[transition-state theory on ωB97M-V//r²SCAN+rVV10] (0001) surface of β-Si3N4 bearing 6.0 Si-H bonds and 6.0 NH groups per square nanometer, reaction Si-H* + SiMe3(NMe2) → Si-SiMe3* + HNMe2 (SiMe3(NMe2) = (dimethylamino)trimethylsilane), supercell area 1.50 nm², p_gas = 10 Pa (remark: r2SCAN+rVV10 missed its lab check on sticking probabilities; with estimated vibrations): log10 k_fwd (k_fwd in s⁻¹, adsorbed reactant) at 250 °C = -15.4
[transition-state theory on ωB97M-V//r²SCAN+rVV10] amorphous HfO2 surface with an OH density of 6.7 nm⁻², reaction HfCl4 → HfCl3* + Cl* at a full inhibitor layer of iodoethane (bound by EtI → C2H5* + I*; 1.7 per nm²), less one molecule per cell,, supercell area 1.19 nm², p_gas = 10 Pa (remark: not checked against measurements; one patch of a glass that a learned potential made; with estimated vibrations): log10 k_fwd (k_fwd in s⁻¹, adsorbed reactant) at 250 °C = -1.9
[transition-state theory on ωB97M-V//r²SCAN+rVV10] amorphous SiO2 dried to 1.4 free OH per nm², with strained Si atoms exposed, reaction [C4H9S]* + HfCl4 → Cl* + [C4H9S]HfCl3 at a full inhibitor layer of butanethiol (bound by BuSH → C4H9S* + H*; 0.7 per nm²), supercell area 1.45 nm², p_gas = 10 Pa (remark: not checked against measurements; one patch of a glass that a learned potential made; the slab has a lower form; with estimated vibrations): log10 k_fwd (k_fwd in s⁻¹, adsorbed reactant) at 250 °C = -3.7
[transition-state theory on HSE06-D3(BJ)//r²SCAN+rVV10] amorphous Al2O3 surface with an OH density of 7.2 nm⁻², reaction O-H* + Ru(tmm)(CO)3 → O-Ru(CO)3(tmm·H)* (Ru(tmm)(CO)3 = tricarbonyl(trimethylenemethane)ruthenium) at a full inhibitor layer of aniline (bound by aniline + OH* → C6H6N* + H2O; 4.5 per nm²), supercell area 1.11 nm², p_gas = 10 Pa (remark: not checked against measurements; from a constrained structure, not a true saddle; one patch of a glass that a learned potential made; the slab has a lower form; with estimated vibrations): log10 k_fwd (k_fwd in s⁻¹, adsorbed reactant) at 250 °C = -71.3
[transition-state theory on optB88-vdW//r²SCAN+rVV10] clean ruthenium (0001) surface, reaction HfCp(NMe2)3 → Hf(C5H5)(NMe2)2* + NMe2* (HfCp(NMe2)3 = (cyclopentadienyl)tris(dimethylamido)hafnium) at a full inhibitor layer of isopropanol (bound by iPrOH → C3H7O* + ½ H2; 3.8 per nm²), supercell area 1.57 nm², p_gas = 10 Pa (remark: not checked against measurements; from a constrained structure, not a true saddle; the inhibitors move aside, over an unknown barrier; with estimated vibrations): log10 k_fwd (k_fwd in s⁻¹, adsorbed reactant) at 250 °C = -17.0